Computed values

r2SCAN predicts that La₃CuGa₃ (C2/m) has a plasma frequency of 1.87 eV, a vF,rms of 2.53 ×10⁵ m/s, a ρλ of 38.9 ×10⁻¹⁶ Ω m², a lowest free-carrier plasma energy of 1.41 eV, a maximum plasma energy ħω_p of 2.17 eV and a ρ0λ along the best axis of 29.0 ×10⁻¹⁶ Ω m².